Calculated properties

Within HSE06 hybrid DFT, Fe on Mo's site beside a vacancy of S in free-standing monolayer 2H-MoS2 (remark: a hybrid suits the metal reservoir poorly; a lower bound, as the guest's own compounds aren't counted; not checked against measurements) is found to have a formation energy of the neutral defect under Mo-rich conditions, with μ_Fe referenced to bcc Fe of 3.96 eV and a formation energy of the neutral defect under S-rich conditions, with μ_Fe referenced to bcc Fe of 2.50 eV. Cr on W's site beside O on Se's site in free-standing monolayer 2H-WSe2 was studied in rev-vdW-DF2 (remark: its spin or shape changed in this method; a lower bound, as the guest's own compounds aren't counted; not checked against measurements), where its ΔEf(q = 0) at the W-rich limit, with μ_Cr set by Cr(bcc) and μ_O by O2(g) equals -2.11 eV and its ΔEf(q = 0) at the Se-rich limit, with μ_Cr set by Cr(bcc) and μ_O by O2(g) equals -2.85 eV.